Computed values

Calculations on Cd5OS4 (I-4m2, #119) with DD-r2SCANH with spin-orbit coupling yield an excess of the smallest direct bandgap over the fundamental bandgap at the DD-r2SCANH level of 0.00 eV.